compound  method  remark  result
amorphous In78Mg22 oxide  r2SCAN+rVV10  a learned potential made the glass  density ρ 6.234 g cm⁻³; Young's modulus E 108 GPa; mean number of nearest neighbours around a cation 5.35; average bond length d_avg 2.128 Å; formation energy E_f -1.97 eV/atom
amorphous 49.7SnO2·18.3In2O3·32SiO2  r2SCAN+rVV10  a learned potential made the glass  density ρ 5.562 g cm⁻³; Young's modulus E 107 GPa; mean number of nearest neighbours around a cation 5.27; average bond length d_avg 2.000 Å; formation energy E_f -2.07 eV/atom
a-Si0.76Al0.24O1.414N0.31  r2SCAN+rVV10  a learned potential made the glass  density ρ 2.562 g cm⁻³; Young's modulus E 107 GPa; mean number of nearest neighbours around a cation 4.05; average bond length d_avg 1.686 Å; formation energy E_f -2.59 eV/atom
a-Ge25Te41.2Se33.8  a learned potential  -  density ρ 4.751 g cm⁻³; atomic number density ρ0 29.36 atoms/nm³; mean coordination number 2.547
a-Hf0.93Al0.07O0.962N0.669  r2SCAN+rVV10  a learned potential made the glass  density ρ 9.647 g cm⁻³; Young's modulus E 170 GPa; mean number of nearest neighbours around a cation 5.87; average bond length d_avg 2.113 Å; formation energy E_f -2.85 eV/atom
amorphous Al60Si26B14 oxynitride with 25% N  r2SCAN+rVV10  a learned potential made the glass  density ρ 2.916 g cm⁻³; Young's modulus E 145 GPa; mean number of nearest neighbours around a cation 4.11; average bond length d_avg 1.750 Å; formation energy E_f -2.52 eV/atom
amorphous 80SnO2·12SiO2·8WO3  r2SCAN+rVV10  a learned potential made the glass  density ρ 6.204 g cm⁻³; Young's modulus E 120 GPa; mean number of nearest neighbours around a cation 5.62; average bond length d_avg 2.012 Å; formation energy E_f -1.90 eV/atom
amorphous Si73Ba27 oxynitride with 22% N  r2SCAN+rVV10  a learned potential made the glass  density ρ 3.581 g cm⁻³; Young's modulus E 74.2 GPa; mean number of nearest neighbours around a cation 4.94; average bond length d_avg 2.144 Å; formation energy E_f -2.64 eV/atom
amorphous As22Ge17Se61  r2SCAN+rVV10  a learned potential made the glass  density ρ 4.264 g cm⁻³; Young's modulus E 15.4 GPa; mean coordination number 2.56; average bond length d_avg 2.406 Å; formation energy E_f -0.118 eV/atom
amorphous 44.1HfO2·42.9TiO2·13Al2O3  r2SCAN+rVV10  a learned potential made the glass  density ρ 6.215 g cm⁻³; Young's modulus E 153 GPa; mean number of nearest neighbours around a cation 5.76; average bond length d_avg 1.993 Å; formation energy E_f -3.46 eV/atom
a-As20Sb35Se45  r2SCAN+rVV10  a learned potential made the glass  density ρ 5.181 g cm⁻³; Young's modulus E 21.0 GPa; mean coordination number 2.69; average bond length d_avg 2.624 Å; formation energy E_f -0.0923 eV/atom
amorphous 73.9In2O3·26.1SnO2  r2SCAN+rVV10  a learned potential made the glass  density ρ 6.937 g cm⁻³; Young's modulus E 114 GPa; mean number of nearest neighbours around a cation 5.80; average bond length d_avg 2.153 Å; formation energy E_f -1.79 eV/atom
amorphous 77.6SiO2·9.3P2O5·13.1CaO  r2SCAN+rVV10  a learned potential made the glass  density ρ 2.354 g cm⁻³; Young's modulus E 55.1 GPa; mean number of nearest neighbours around a cation 4.17; average bond length d_avg 1.717 Å; formation energy E_f -2.89 eV/atom
amorphous Fe75Nb9B16 alloy  r²SCAN  a learned potential made the glass  density ρ 7.555 g cm⁻³; mean coordination number 12.3; average bond length d_avg 2.536 Å; formation energy E_f 0.0528 eV/atom
amorphous 62ZnO·21SnO2·17SiO2  r2SCAN+rVV10  a learned potential made the glass  density ρ 5.303 g cm⁻³; Young's modulus E 97.9 GPa; mean number of nearest neighbours around a cation 4.58; average bond length d_avg 1.959 Å; formation energy E_f -1.91 eV/atom
a-Ga29Ge13Se58  r2SCAN+rVV10  a learned potential made the glass  density ρ 4.676 g cm⁻³; Young's modulus E 32.7 GPa; mean coordination number 3.09; average bond length d_avg 2.459 Å; formation energy E_f -0.479 eV/atom
amorphous Al54Y32Sr14 oxide  r2SCAN+rVV10  a learned potential made the glass  density ρ 3.971 g cm⁻³; Young's modulus E 105 GPa; mean number of nearest neighbours around a cation 5.29; average bond length d_avg 2.129 Å; formation energy E_f -3.44 eV/atom
a-Ge35Se65  a learned potential  -  density ρ 4.066 g cm⁻³; atomic number density ρ0 31.90 atoms/nm³; mean coordination number 2.708
amorphous 89TiO2·11SiO2  r2SCAN+rVV10  a learned potential made the glass  density ρ 3.675 g cm⁻³; Young's modulus E 106 GPa; mean number of nearest neighbours around a cation 5.40; average bond length d_avg 1.909 Å; formation energy E_f -3.24 eV/atom
a-Si0.66Zr0.19La0.15O1.15N0.517  r2SCAN+rVV10  a learned potential made the glass  density ρ 3.919 g cm⁻³; Young's modulus E 113 GPa; mean number of nearest neighbours around a cation 4.84; average bond length d_avg 1.981 Å; formation energy E_f -2.58 eV/atom
amorphous 80Ta2O5·20Bi2O3  r2SCAN+rVV10  a learned potential made the glass  density ρ 7.810 g cm⁻³; Young's modulus E 82.6 GPa; mean number of nearest neighbours around a cation 5.67; average bond length d_avg 2.033 Å; formation energy E_f -2.78 eV/atom
amorphous Ga41In32Zn27 oxide  r2SCAN+rVV10  a learned potential made the glass  density ρ 5.805 g cm⁻³; Young's modulus E 95.2 GPa; mean number of nearest neighbours around a cation 4.77; average bond length d_avg 2.007 Å; formation energy E_f -1.81 eV/atom
a-Zr0.53Hf0.32Si0.15O1.042N0.639  r2SCAN+rVV10  a learned potential made the glass  density ρ 6.609 g cm⁻³; Young's modulus E 141 GPa; mean number of nearest neighbours around a cation 5.80; average bond length d_avg 2.102 Å; formation energy E_f -2.77 eV/atom
a-Ge18Si11As27Te21.6Se22.4  a learned potential  -  density ρ 4.486 g cm⁻³; atomic number density ρ0 33.10 atoms/nm³; mean coordination number 2.876